Calculated properties

r2SCAN gives Sb1 Sc4 Te3 (I4/mmm, tetragonal) a volume per atom of 25.5 Å³ per atom.

r2SCAN+U predicts that Ge1 Ni1 O3 (R-3, rhombohedral) has a volume per atom of 9.6 Å³ per atom.